crystal  symmetry  case  functional  remark  result  measured
cubic pyrochlore calcium pyroniobate  -  Ag$_{Ca}$ defect, sublattice concentration 1/8  GW (G₀W₀@HSE06)  -  calculated energy separation between the highest filled and lowest empty states 2.560 eV  -
YZn2Ga  -  (10-10) film, about 7 Å thick (on the ordered crystal's own axes), with Gd for the outermost Y  DFT (PBEsol)  -  net magnetic moment μ 0.90 μB/atom  -
Ba$_4$SbTe$_2$Br (100) surface  No. 139  slab thickness = 13.8 Å  HSE06 hybrid DFT  -  E$_{vac}$ − E$_{CBM}$ 2.27 eV  -
Zr$_4$CoPt (101) surface  No. 124  slab thickness = 8.3 Å  r2SCAN meta-GGA  -  workfunction 3.57 eV  -
copper indium disulfide (11$\bar{2}$0) surface  No. 160  slab thickness = 3.9 Å  HSE06 hybrid DFT  -  calculated band gap 2.50 eV  bulk CuInS2 (chalcopyrite, I-42d): band gap = 1.55 eV
YMnPt$_6$  No. 123  neutral V$_{Pt}$ defect (next to 2 Mn, 8 Pt and 2 Y), 32 atoms per supercell  r2SCAN meta-GGA  -  DOS within ~0.4 eV of E$_F$ 0.663 states/eV per atom; spin polarization near the Fermi level 7.75 %; highest spin moment of any atom 4.113 μ_B  -
WMo$_2$S$_4$Te$_2$  No. 8  2D slab, 1L  SOGGA  -  E$_{vac}$ − E$_{CBM}$ 3.67 eV  -
MgLa3O  Pm-3m  neutral O vacancy, 40-atom cell  TASK  -  DOS within ~0.4 eV of E$_F$ 0.765 states/eV per atom  -
HfZr$_2$Zn$_3$ (110) surface  No. 123  slab thickness = 9.3 Å  SOGGA  doubtful: it includes the strain energy of another functional's geometry  surface energy 2.05 J/m^2  -
GaAlAsSb  No. 8  -  DFT (PBEsol)  -  wavenumber of the lowest-lying optical phonon at the Brillouin zone centre (negative if imaginary) 36.49 cm-1  -
La$_2$Au$_4$AgGa$_3$  No. 21  Sn$_{Ga}$ defect (4-fold site), sublattice concentration 1/9  vdW-DF2  doubtful: it includes the strain energy of another functional's geometry  substitution energy 0.04 eV  -
LiNbO3-type zinc metatitanate  No. 161  Pd$_{Ti}$ defect, sublattice concentration 1/8  rev-vdW-DF2  doubtful: it includes the strain energy of another functional's geometry  substitution energy 8.51 eV  -
YTlSSe  No. 186  Br$_{S}$ defect, sublattice concentration 1/8  DFT (PBEsol)  doubtful: the moment doesn't fit the electron count, so bands are partly filled on this k-mesh  total spin magnetic moment of the cell 0.777 μ_B; highest spin moment of any atom 0.065 μ_B  -
Co$_2$NiCu  No. 160  -  EAM (force field)  -  compression modulus 159 GPa  -
Sr2Au4ZnAl3  P-4m2  -  DFT (PBEsol)  -  compression modulus 79 GPa  -
GdPt$_2$Si$_2$  No. 129  Co$_{Pt}$ defect (5-fold site), x_Co = 25%  HISS  -  highest spin moment of any atom 7.121 μ_B  -
CdZn$_3$S$_4$  No. 115  As$_{S}$ defect (next to 2 Cd and 2 Zn), x_As = 6.25%  r2SCAN meta-GGA  -  lattice constant a 3.862 Å; c 11.29 Å; average distance from the impurity site to the 4 nearest atoms 2.489 Å; atomic volume change ΔΩ/Ω$_0$ 0.695 %  -
RhPdZnGa  No. 99  -  r2SCAN meta-GGA  -  DOS within ~0.4 eV of E$_F$ 0.323 states/eV per atom  -
Au$_7$CuIn$_2$Sb$_2$  No. 69  Zn$_{Au}$ defect (6-fold site), sublattice concentration 1/14  optPBE-vdW  doubtful  DOS within ~0.4 eV of E$_F$ 0.442 states/eV per atom  -
Bi$_2$AsSe  No. 166  -  HISS  -  calculated band gap 0.00 eV  -
WP2  C2/m  -  r²SCAN+rVV10  -  DOS within ~0.4 eV of E$_F$ 0.295 states/eV per atom  -
RbK4CuSb2  R-3m  (11-20) surface, 11.8 Å film  SCAN+rVV10  -  E$_{vac}$ − E$_{CBM}$ 2.11 eV  -
Ta$_2$IrAl$_3$  No. 194  -  HSE06 hybrid DFT  -  calculated band gap 0.00 eV  -
MnAgZn  No. 129  neutral C$_{i}$ defect, 24-atom cell, chemical potentials of the pure elements  HSE06 hybrid DFT  doubtful: it includes the strain energy of another functional's geometry  formation energy -11.05 eV  -